First-principles data

With r2SCAN + T-matrix and Boltzmann transport, we obtain for Ga replacing Si in 4H-SiC (4H polytype, Si(h) site, q = -1, no phonon-carrier scattering, defect concentration 1×10²⁰ cm⁻³, T = 300 K, RTA) (remark: this method missed its lab check on dopants that give free carriers; the defect's scattering is probably a little low) a frequency up to which the spectral thermal conductivity integrates to 50% of κ_lat of 2.7 THz and a phonon MFP Λ at κ_cum/κL = 50% of 1200 nm.